First-principles data

Crystal & System & Theory & Density of states within about 0.2 eV of the Fermi level [states/eV per atom] \\
\hline
Ta & (001)-oriented film, around 10 Å in thickness & SCAN & 0.810 \\